Computed values

With r²SCAN, we obtain for the Co interstitial in ditantalum carbide (P-3m1, No. 164) a net Bader charge of cobalt of -1.62 e, a μ(Co) of 0.96 μB, a defect relaxation volume of 14.1 Å^3, a minimum Co-Ta distance of 2.24 angstrom and a minimum Co-C distance of 2.50 angstrom. With r²SCAN, we obtain for the Co interstitial in molybdenum hemicarbide (Pbcn, No. 60) a net Bader charge of cobalt of -0.44 e, a μ(Co) of 0.0 μB, a defect relaxation volume of 11.2 Å^3, a minimum Co-C distance of 2.01 angstrom and a minimum Co-Mo distance of 2.20 angstrom.